Simulation summary

## ZnPbHgSnS4 (#25)
MS0 results
remark: doubtful: it includes the strain energy of another functional's geometry
mixing energy relative to Pb2HgSnS4 and Zn2HgSnS4 in the Pmm2 structure: 30.31 meV per atom